{"formula": "H at an interstitial site in amorphous In-Ga-Zn oxide (In:Ga:Zn = 4:2:3 at. ratio)", "case": "168-atom model no. 4", "xc": "HISS + transition-state theory with r2SCAN prefactors", "remark": "a learned potential made the glass; the activation energy is too high, to judge by measurements", "base-10 logarithm of the diffusivity prefactor D0 in cm²/s in the +1 charge state, 100–400 °C": -0.6}
{"formula": "H_i in amorphous InGaZnO₄", "case": "168-atom model no. 1", "xc": "DD-PBE0 + transition-state theory with r2SCAN prefactors", "remark": "a learned potential made the glass; the activation energy is too high, to judge by measurements", "base-10 logarithm of the diffusivity prefactor D0 in cm²/s in the +1 charge state, 100–400 °C": -0.2}
{"formula": "an O vacancy in amorphous In-Ga-Zn oxide (In:Ga:Zn = 2:3:1)", "case": "174-atom sample no. 2", "xc": "HSE06 (relaxed in HSE06) + transition-state theory with r2SCAN prefactors", "remark": "a learned potential made the glass; not checked against measurements; corrected for the glass's own relaxation", "base-10 logarithm of the diffusivity prefactor D0 in cm²/s in the +2 charge state, 100–400 °C": -1.0}
{"formula": "H at an interstitial site in amorphous In-Ga-Zn oxide (In:Ga:Zn = 2:1:1 at. ratio)", "case": "171-atom model no. 6", "xc": "DD-PBE0 + transition-state theory with r2SCAN prefactors", "remark": "a learned potential made the glass; the activation energy is too high, to judge by measurements", "base-10 logarithm of the diffusivity prefactor D0 in cm²/s in the +1 charge state, 100–400 °C": -1.6}